{"compound": "iridium (Ir)", "system": "external pressure of 20 GPa", "method": "PBEsol", "density of states within about 0.2 eV of the Fermi level [states/eV per atom]": 0.827, "mean Fermi velocity [10⁵ m/s]": 8.543}
{"compound": "spinel zinc thiochromite", "system": "ferromagnetic", "method": "PBE", "energy of formation [eV/atom]": -0.8}